DFT (PBEsol) gives antipolar orthorhombic (Pbca) ZrO2 with Ta on 12.5% of the cation sites and charge-compensating vacancies on 3.12% of the cation sites (stress-free, one quasi-random Zr27Ta4O64 cell) (remark: not checked against measurements) a shortest lattice parameter of the pseudocubic cell of 4.995 Å, a length of the middle pseudocubic axis of 5.060 Å and a largest of the three pseudocubic cell lengths of 5.228 Å.
DFT-LDA predicts that tetragonal ZrO2:Ge (P42/nmc, Ge at 6.25% of cations) (clamped to the polar phase's (111) plane at +1% biaxial strain, in its own lowest orientation, one quasi-random Zr30Ge2O64 cell) (remark: not checked against measurements) has a shortest lattice parameter of the pseudocubic cell of 5.032 Å, a length of the middle pseudocubic axis of 5.050 Å and a largest of the three pseudocubic cell lengths of 5.150 Å.
DFT-LDA gives antipolar orthorhombic Hf0.5Zr0.5O2 (space group Pbca) in which gadolinium and silicon substitute for 6.25% and 3.12% of the cations, respectively, and 1.56% of the oxygen sites are left empty to compensate (stress-free, one quasi-random Zr15Hf14Gd2SiO63 cell) (remark: not checked against measurements) a shortest lattice parameter of the pseudocubic cell of 4.990 Å, a length of the middle pseudocubic axis of 5.037 Å and a largest of the three pseudocubic cell lengths of 5.190 Å.
r²SCAN+rVV10 predicts that non-polar orthorhombic (Pbcn) HfO2 with Ce on 6.25% of the cation sites (stress-free, one quasi-random Hf30Ce2O64 cell) has a shortest lattice parameter of the pseudocubic cell of 4.946 Å, a length of the middle pseudocubic axis of 5.216 Å and a largest of the three pseudocubic cell lengths of 5.700 Å.
r²SCAN+rVV10 predicts that ZrO2:Ba (Pca2₁, 3.12% cation-site substitution, 1.56% of O sites vacant for charge balance) (clamped to the polar phase's (111) plane at +2% biaxial strain, in its own lowest orientation, one quasi-random Zr31BaO63 cell) (remark: not checked against measurements) has a shortest lattice parameter of the pseudocubic cell of 5.104 Å, a length of the middle pseudocubic axis of 5.141 Å and a largest of the three pseudocubic cell lengths of 5.339 Å.
r²SCAN+rVV10 predicts that HfO2:Ba (Pca2₁, 3.12% cation-site substitution, 1.56% of O sites vacant for charge balance) (clamped to the polar phase's (111) plane at -2% biaxial strain, in its own lowest orientation, one quasi-random Hf31BaO63 cell) (remark: not checked against measurements) has a shortest lattice parameter of the pseudocubic cell of 4.982 Å, a length of the middle pseudocubic axis of 5.031 Å and a largest of the three pseudocubic cell lengths of 5.207 Å.
r2SCAN meta-GGA predicts that non-polar orthorhombic (Pbcn) HfO2 with Si on 6.25% of the cation sites, with the dopants filling adjacent cation planes in turn, normal to the polar phase's b axis (stress-free, Hf30Si2O64 cell) (remark: not checked against measurements) has a shortest lattice parameter of the pseudocubic cell of 4.865 Å, a length of the middle pseudocubic axis of 5.164 Å and a largest of the three pseudocubic cell lengths of 5.685 Å.
DFT-LDA gives orthorhombic Pbcn HfO2 (clamped to the polar phase's (001) plane at -2% biaxial strain, in its own lowest orientation) (remark: not checked against measurements) a shortest lattice parameter of the pseudocubic cell of 4.878 Å, a length of the middle pseudocubic axis of 5.079 Å and a largest of the three pseudocubic cell lengths of 5.675 Å.
DFT (PBEsol) gives P21/c ZrO2 with 3.12% of the cations replaced by Be, charge-balanced by O vacancies at 1.56% site concentration (clamped to the polar phase's (111) plane at +2% biaxial strain, in its own lowest orientation, one quasi-random Zr31BeO63 cell) (remark: not checked against measurements) a shortest lattice parameter of the pseudocubic cell of 4.951 Å, a length of the middle pseudocubic axis of 5.125 Å and a largest of the three pseudocubic cell lengths of 5.334 Å.
r2SCAN meta-GGA predicts that antipolar orthorhombic (Pbca) HfO2 with Sr on 3.12% of the cation sites and compensating vacancies on 1.56% of the O sites (clamped to the polar phase's (001) plane at +1% biaxial strain, in its own lowest orientation, one quasi-random Hf31SrO63 cell) (remark: not checked against measurements) has a shortest lattice parameter of the pseudocubic cell of 4.988 Å, a length of the middle pseudocubic axis of 5.086 Å and a largest of the three pseudocubic cell lengths of 5.312 Å.
r²SCAN+rVV10 predicts that P42/nmc tetragonal Hf0.5Zr0.5O2 containing 6.25% aluminum and 3.12% tungsten on the metal sites (stress-free, one quasi-random Zr15Hf14Al2WO64 cell) (remark: not checked against measurements; the tetragonal cell is distorted, and is tetragonal only on average) has a shortest lattice parameter of the pseudocubic cell of 5.049 Å, a length of the middle pseudocubic axis of 5.052 Å and a largest of the three pseudocubic cell lengths of 5.233 Å.
DFT-LDA predicts that antipolar orthorhombic (Pbca) HfO2 with Al on 6.25% of the cation sites and compensating vacancies on 1.56% of the O sites, with the dopants filling adjacent cation planes in turn, normal to the polar phase's b axis (stress-free, Hf30Al2O63 cell) (remark: not checked against measurements) has a shortest lattice parameter of the pseudocubic cell of 4.940 Å, a length of the middle pseudocubic axis of 4.974 Å and a largest of the three pseudocubic cell lengths of 5.152 Å.
r²SCAN+rVV10 predicts that monoclinic (P21/c) HfO2 with Ce on 6.25% of the cation sites, with the dopants filling adjacent cation planes in turn, normal to the polar phase's c axis (stress-free, Hf30Ce2O64 cell) has a shortest lattice parameter of the pseudocubic cell of 5.117 Å, a length of the middle pseudocubic axis of 5.210 Å and a largest of the three pseudocubic cell lengths of 5.282 Å.
r2SCAN meta-GGA predicts that Hf0.5Zr0.5O2 (monoclinic, P21/c) (clamped to the polar phase's (111) plane at -1% biaxial strain, in its own lowest orientation, one quasi-random Hf16Zr16O64 cell) (remark: not checked against measurements; the monoclinic phase is strongly distorted) has a shortest lattice parameter of the pseudocubic cell of 5.070 Å, a length of the middle pseudocubic axis of 5.180 Å and a largest of the three pseudocubic cell lengths of 5.394 Å.
r²SCAN+rVV10 gives the antipolar Pbca phase of ZrO2 with Gd substituted on 6.25% of the cation sites and 1.56% of the O sites vacant for charge compensation (clamped to the polar phase's (111) plane at +1% biaxial strain, in its own lowest orientation, one quasi-random Zr30Gd2O63 cell) (remark: not checked against measurements) a shortest lattice parameter of the pseudocubic cell of 5.083 Å, a length of the middle pseudocubic axis of 5.138 Å and a largest of the three pseudocubic cell lengths of 5.292 Å.
r²SCAN+rVV10 gives tetragonal (P42/nmc) HfO2 with Gd on 12.5% of the cation sites and compensating vacancies on 3.12% of the O sites (clamped to the polar phase's (001) plane at 0% biaxial strain, in its own lowest orientation, one quasi-random Hf28Gd4O62 cell) (remark: not checked against measurements; the tetragonal cell is distorted, and is tetragonal only on average) a shortest lattice parameter of the pseudocubic cell of 5.065 Å, a length of the middle pseudocubic axis of 5.118 Å and a largest of the three pseudocubic cell lengths of 5.256 Å.